Calculated properties

V-Ru-Os compound V2RuOs (No. 225), (1 1 0) face by r2SCAN => work function 4.80 eV
Gd-Pd compound GdPd3 (No. 221), (1 1 0) face by r2SCAN => work function 3.95 eV
ullmannite-type PdSbTe(2 0 1) surface by RPBE => work function 4.51 eV
Ce-Pt-In-Sn compound CePt2In6Sn (No. 139), (1 0 5) face by RPBE => work function 3.70 eV
Sc-Ni-Ir compound Sc4NiIr3 (No. 139), (1 0 1) face by r2SCAN => work function 3.65 eV
D03 Fe3Ge(3 1 1) surface by r2SCAN => work function 4.37 eV
scandium niobium silicide (ScNb2Si2) (No. 127), (1 1 1) face by r2SCAN => work function 4.15 eV
europium magnesium arsenide (EuMg2As2) (No. 164), (10-11) face by r2SCAN => work function 2.61 eV